[LAK on r²SCAN geometries] amorphous indium-gallium oxide (1:2 In:Ga), O atom (bonded to 1 In and 2 Ga; 2.68 Å from the defect) at an O vacancy (charge 0; the missing O was bonded to 3 Ga; nearest metals Ga at 1.5 Å, Ga at 1.6 Å, Ga at 2.6 Å, In at 3.1 Å and Ga at 3.4 Å) (remark: such values missed their lab check; a learned potential made the glass): quadrupole coupling C_Q of ¹⁷O = 5.03 MHz
[HSE06 hybrid DFT] silicon, Au on a lattice site adjacent to N on a lattice site, global-minimum configuration found for each charge state (remark: the spin is unsure): transition level above the valence band top at a hydrostatic volume change of -1.5% (+1/0) = 0.204 eV, transition level above the valence band top at a hydrostatic volume change of +1.5% (+1/0) = 0.197 eV, transition level above the valence band top at -2% biaxial strain in the (001) plane in the most favourable orientation (+1/0) = 0.235 eV, transition level above the valence band top at +2% biaxial strain in the (001) plane in the most favourable orientation (+1/0) = 0.127 eV, transition level above the valence band top at -1% strain under uniaxial stress along [110] in the most favourable orientation (+1/0) = 0.200 eV, transition level above the valence band top at +1% strain under uniaxial stress along [110] in the most favourable orientation (+1/0) = 0.180 eV
[ωB97M-V/SMD//B3LYP-D4 with 12 explicit outer waters] [Cu(C2H8N2)3]²⁺ in aqueous solution, octahedral, doublet, ligand bound by 6 amine N; ligand, in any protonation state: ethylenediamine: total intrinsic atomic orbital charge on the outer waters = 0.18 e
[r2SCAN meta-GGA] aluminum arsenide, O dopant on an As site, charge -1, Cs symmetry, local vibrational mode: the highest of 8: share of the mode's kinetic energy (on the defect's O) = 0.75, share of the mode's kinetic energy (on an Al 1.85 Å from the defect's O, the higher in share of 2 such) = 0.12, share of the mode's kinetic energy (on an Al 1.85 Å from the defect's O, the lower in share of 2 such) = 0.12, angle of the motion from a ⟨110⟩ direction (for the defect's O) = 0 degrees
[HSE06 on r²SCAN+rVV10 geometries] wurtzite Al0.75Sc0.25N with C on 2.08% of the anion sites and O on 2.08% of the anion sites, stress-free, one quasi-random Al36Sc12CN46O cell, uniform polarization reversal through the layered hexagonal structure (remark: not checked against measurements): switching barrier = 113.3 meV per formula unit
[r2SCAN meta-GGA] alpha-quartz SiO2 (P3221), Zr on Si's site next to interstitial O, net spin 2 μB at charge +2 and 1 μB at charge +1 (remark: it has rearranged away from the named sites; one vibration describes it poorly; such values missed their lab check): effective phonon energy (charge +2, along the +2/+1 configuration coordinate) = 24 meV, Huang Rhys factor (charge +1, from the geometry of charge +2) = 52, effective phonon energy (charge +1, along the +2/+1 configuration coordinate) = 29 meV
[r2SCAN meta-GGA] interfacial Zr in the Ru(0001)/Ti-TiN(111) coincidence interface (Ti-terminated TiN), most open Ru site substituted (one solute per 1.01 nm²), 16:13 commensurate cells, misorientation 13.9°, TiN strains 0.3% and 0.3% (remark: not checked against measurements; an idealized interface, with no sites tried inside the TiN): segregation energy from a substitutional site in bulk Ru (negative if bound) = 0.18 eV
[optB86b-vdW on r²SCAN geometries] tantalum nitride (P-62m, No. 189), Hf diffusing by the vacancy mechanism, at a Ta lattice site with a paired Ta vacancy, rich limits bounded by the pure elements or by spontaneously forming vacancies, no competing compounds included (remark: the same calculation in r2SCAN missed its lab check; may not be converged with the cell's size; diffusion in real samples may be far faster): activation energy of diffusion with equilibrium vacancies (Ta-rich) = 6.56 eV, activation energy of diffusion with equilibrium vacancies (N-rich) = 3.88 eV
[rev-vdW-DF2] bare Rh(111) surface, ordered monolayer of the carboxylic acid C5H10O2 (R-COOH → RCOO* + ½ H2, R = butyl), packing density 5.36 molecules/nm², 1 per supercell (remark: this kind of calculation missed its lab check): monolayer thickness (from the uncoated surface's top atom to the molecules', not counting H) = 7.5 Å
[DD-PBE0 on HSE06 geometries] monoclinic zirconia (P21/c, No. 14), Si dopant on a Zr site adjacent to a H interstitial, charge 0, spin 1/2, about C1 symmetry, nucleus: Si with 3 O at 1.63 to 1.66 Å and 1 Zr at 2.87 Å, part of the defect and with the most spin (remark: this charge is never the stable one; the isotropic part lacks core polarization): isotropic ²⁹Si hyperfine coupling a = -1050 MHz, axial ²⁹Si hyperfine coupling b (A∥ = a + 2b) = -55.4 MHz
[r2SCAN meta-GGA] amorphous indium-zinc oxide (1:5 In:Zn), 13 non-hydroxyl O atoms (those within 4 Å of the defect) at interstitial H (charge -1; as a hydroxyl; nearest metals Zn at 2.5 Å, Zn at 2.5 Å, Zn at 2.6 Å, Zn at 2.7 Å and In at 2.9 Å) (remark: not checked against measurements; a learned potential made the glass; it may ionize in a larger cell; metals trap two of the electrons, and in HSE06 such forms are almost never as stable as charge +1; includes a lasting rearrangement of the glass; without the cell's charged background, about 0.2 eV higher per unit of positive charge): mean initial-state O 1s binding-energy shift (relative to the same atoms without the defect) = 0.03 eV
[r2SCAN meta-GGA] a-In–Ga–Zn–O with cation ratio In:Ga:Zn = 2:1:3, Ga atom (bonded to 4 O; 2.69 Å from the defect) at interstitial H (charge -1; as a hydroxyl; nearest metals Zn at 2.3 Å, Zn at 2.4 Å, Ga at 2.7 Å, Zn at 2.9 Å and Ga at 3.0 Å) (remark: not checked against measurements; a learned potential made the glass; it may ionize in a larger cell; metals trap two of the electrons, and in HSE06 such forms are almost never as stable as charge +1; without the cell's charged background, about 0.2 eV higher per unit of positive charge; with the core hole its sign may differ): initial-state Ga 1s binding-energy shift (relative to its element's mean in the defect-free film) = -0.25 eV, initial-state Ga 1s binding-energy shift (relative to the same atom without the defect) = -0.11 eV
[GGA-PBEsol] perovskite-type CaTiO3 co-doped on the Ti sublattice with 1 Mg and 1 W per 8 formula units, most favorable arrangement found, cell and ions relaxed, space group P1, referred to pseudo-cubic axes a ≤ b ≤ c (remark: not checked against measurements; includes local shifts around the defects): mean polar displacement of Ti along a = 0.027 Å, mean polar displacement of Ti along b = 0.002 Å, mean polar displacement of Ti along c = 0.033 Å
[GGA-PBEsol] tungsten (Pm-3n, No. 223), A15, tension ∥ [110], all other σij = 0 (remark: the same calculation in r2SCAN missed its lab check; in r2SCAN an instability sets in before the peak): ideal tensile strength (first peak of the true stress) = 35.3 GPa
[r²SCAN with half a core hole] a-In–Ga–Zn–O with cation ratio In:Ga:Zn = 2:1:2, O atom (of a hydroxyl; neighbours In at 2.07 Å (which has 6 O), In at 2.17 Å (5 O); H at 0.979 Å; 0.98 Å from the defect) at interstitial H (charge +1; as a hydroxyl; nearest metals In at 2.5 Å, In at 2.5 Å, In at 2.7 Å, Zn at 3.0 Å and In at 3.3 Å), convolved with a 1 eV broadening function, energies calibrated on the observed peak of ZnO (remark: such values missed their lab check; a learned potential made the glass): onset of the O K-edge absorption (where the cross-section reaches 0.25 Mb) = 533.10 eV, centroid of the O K-edge absorption (over 528 to 548 eV) = 539.78 eV, peak energy of the O K-edge absorption (1st of 3 peaks) = 534.4 eV, peak energy of the O K-edge absorption (2nd of 3 peaks) = 537.4 eV, peak energy of the O K-edge absorption (3rd of 3 peaks) = 540.1 eV
[HSE06 ΔSCF on r²SCAN geometries] a-InGaZnO4 (cooling rate 270 K/ps), Ga atom (neighbours O at 1.91, 1.93, 2.05, 2.10 and 2.12 Å; H at 1.76 Å; nearest metal Ga at 2.99 Å; 1.76 Å from the defect) at an O vacancy with one H 3.6 Å away (charge -1; as H on metal; the missing O was bonded to 2 In and 1 Ga; the metals nearest to the vacant site are Zn at 1.5 Å, In at 1.9 Å, Zn at 2.1 Å, Zn at 2.6 Å and Ga at 3.0 Å) (remark: not checked against measurements; a learned potential made the glass; metals trap two of the electrons, and in HSE06 such forms are almost never as stable as charge +1; includes a lasting rearrangement of the glass; without the cell's charged background, about 0.2 eV higher per unit of positive charge): core-level Ga 2p binding-energy shift (relative to its element's mean in the defect-free film) = 0.01 eV
[rev-vdW-DF2 on r²SCAN+rVV10 geometries] Sc2O3 glass, one H2 molecule (remark: not checked against measurements; a learned potential made the glass; for the intact gas, which may also react with the glass; in some cells the top is approximate, as no saddle converged, or a lower path may be missing): barrier to permeation (highest point of the easiest path through the glass, relative to the free gas, median over 5 cells) = 1.95 eV, barrier to diffusion (highest point of the easiest path through the glass, relative to the lowest site, median over 5 cells) = 1.29 eV
[r²SCAN with HSE06 band edges] Si2CN4 (Aea2), interstitial P (remark: a lower state may be missing; an unsure finite-size correction; a charge may not be stable; the host's gap may be too narrow): transition level above valence band (+3/+2) = 0.80 eV, transition level below conduction band (+3/+2) = 4.98 eV, transition level above valence band (+2/+1) = 0.88 eV, transition level below conduction band (+2/+1) = 4.90 eV
[HSE06 hybrid DFT] C interstitial near the interface of SiO2 on both c-plane faces of 4H-SiC (model no. 3), 3.6 Å into the 4H-SiC from interface 2, the C face, (000-1), of 4H-SiC against SiO2, bonded to 1 C + 3 Si at charge +2, bonded to 1 C + 3 Si at charge -2 (remark: one site in one model; this method missed its lab check; includes rebonding): vertical level above valence band of 4H-SiC (charge +1 to 0) = 2.22 eV, relaxation energy after the vertical transition (charge +1 to 0) = 0.71 eV, vertical level above valence band of 4H-SiC (charge 0 to +1) = 0.71 eV, relaxation energy after the vertical transition (charge 0 to +1) = 0.80 eV, mass-weighted displacement ΔQ between the charge states (+1/0) = 3.0 amu^½ Å
[r²SCAN+rVV10] fluorinated wz-ZnO(10-10), 11.9 F nm⁻², ligand transfer F* + PCl3 → Cl* + PFCl2, which hands Cl to a top Zn atom (originally bonded to 4 F and 1 O), surface area of 1.34 nm² per cell (remark: the surface is metastable, as it has a lower form): Cl-Zn distance at the transition state (a bond that the reaction forms) = 2.48 Å, P-F distance at the transition state (a bond that the reaction forms) = 1.99 Å, P-Cl distance at the transition state (a bond that the reaction breaks) = 2.28 Å, F-Zn distance at the transition state (a bond that the reaction breaks, shorter of two) = 1.99 Å, F-Zn distance at the transition state (a bond that the reaction breaks, longer of two) = 2.73 Å, lower bound on the transition state's imaginary frequency = 100 cm-1
[optB88-vdW//rev-vdW-DF2] reaction Ir(C2H4)2(acac)* → Ir(C2H4)2* + acac* on Ir(111) precovered with 2.5 acac per nm², 1.61 nm² cell, acac: acetylacetonate (remark: the same calculation in rev-vdW-DF2 missed its lab check on clean surfaces' barriers; the barrier may be far too high, as the path may not begin at the reactant's lowest pose): activation barrier from the adsorbed reactant = 1.50 eV, energy of the transition state relative to the gas-phase reactant = 0.33 eV
[HSE06 hybrid DFT] InAl7N8 (Cm, No. 8), Be dopant on an Al site, alloy with ordered site occupancy, 4b crystallographic site with 4 adjacent nitrogen atoms, 1.89 Å away on average (remark: the host's gap may be too narrow; not checked against measurements): transition level above valence band (+1/0) = 0.12 eV, transition level below conduction band (+1/0) = 4.42 eV
[PBEsol on r²SCAN+rVV10 geometries] t-Hf0.5Zr0.5O2 (101) slab in vacuum (P42/nmc, 6 cation layers), indexed on a 3.6 × 3.6 × 5.2 Å cell, Hf and Zr in alternate planes, bare, doped with 1 Ta for Hf and 1 N for O per 45 Å² cell, dopants in the second cation layer (remark: the same calculation in r2SCAN+rVV10 missed its lab check; the doped film is only metastable; the doped film is only metastable with the dopants in the middle): segregation energy from the film's middle (negative if favorable) = -0.290 eV per Ta
[r2SCAN meta-GGA] vanadium aluminum carbide (P63/mmc, No. 194), diffusion of interstitial N, transition state (highest barrier) for 3D diffusion, N surrounded by 6 V, host C off its lattice positions (remark: rough, from a coarse k-mesh): relaxation volume = 8.5 Å³
[optB86b-vdW on r²SCAN geometries] hafnium diboride (P6/mmm, No. 191), Os diffusing by the vacancy mechanism, replacing hafnium, with a hafnium-site vacancy as its partner (remark: not checked against measurements; may not be converged with the cell's size): solute-vacancy binding energy (positive if they attract) = 0.85 eV
[r2SCAN meta-GGA] a-In–Ga–Zn–O with cation ratio In:Ga:Zn = 1:4:1, Zn atom (bonded to 4 O at 1.92 to 2.08 Å), pristine structure from quench run 6 (remark: such values missed their lab check; a learned potential made the glass): quadrupole coupling C_Q of ⁶⁷Zn = -23.3 MHz, field-gradient asymmetry η = 0.79
[PBE0-D3(BJ)//ωB97X-D3(BJ)] entrance-channel complex of the gas-phase RhCl3 + CH3CH2OH → Rh(CH3CH2O)Cl2 + HCl protolysis, in the singlet electronic state (remark: not checked against measurements; a ground state's spin is unsure): enthalpy at 298 K relative to the separated reactants = -105.4 kJ/mol
[PW6B95-D3(BJ)//ωB97X-D3(BJ)] gas-phase silylation Ni(dmap)2 + Si2H6 → Ni(SiH3)(dmap) + SiH3OCH(CH2N(CH3)2)(CH3), dmap: 1-dimethylamino-2-propoxide (remark: not checked against measurements; the saddle lies below the separated products; part of the path wasn't followed, so the barrier may be higher): transition-state enthalpy at 298 K (relative to the separated reactants, triplet path) = 8.7 kJ/mol
[r2SCAN meta-GGA] interstitial Ti in a-SiCN:H with 39 at.% H, EF halfway between the valence and conduction band edges (remark: not checked against measurements; the glass is a bond-switching model; no lower charge was tried): most stable charge state = 0.00 e
[LAK on r²SCAN+rVV10 geometries] Re-doped 2H-MoS2 (P63/mmc) with 3.12% of Mo sites substituted (5.8×10²⁰ cm⁻³), neutral dopants periodically arranged in the layered bulk, cell fixed to the undoped r2SCAN+rVV10 one, spin-orbit interaction omitted (remark: the same calculation in HSE06 missed its lab check): optical effective mass (undoped host with as many electrons in rigid bands) = 0.717 m_e, unscreened plasma energy (undoped host with as many electrons in rigid bands) = 1.05 eV
[DD-PBE0 on HSE06 geometries] hexagonal lanthanum oxide (P-3m1, No. 164), Hf dopant on a La site adjacent to a N dopant on an O site, charge +1, spin 1/2, on the O site with 6 La at a mean 2.73 Å, about C1 symmetry, nucleus: La with 6 O at 2.35 to 2.75 Å and 1 N at 2.82 Å, 2.82 Å from the atom with the most spin (remark: this charge is never the stable one; the isotropic part lacks core polarization): isotropic ¹³⁹La hyperfine coupling a = 15.2 MHz, axial ¹³⁹La hyperfine coupling b (A∥ = a + 2b) = 13.9 MHz
[r2SCAN meta-GGA] Sb at the (10-12)[1-210] symmetric tilt grain boundary in hcp Ru, one solute atom per 0.69 nm² (remark: only its sign was checked against measurements): Rice-Wang change in the work of separation per solute atom (negative if embrittling) (solute at its most stable site on either fracture surface) = -3.18 eV, change in the work of separation per area (solute at its most stable site on either fracture surface) = -0.74 J/m²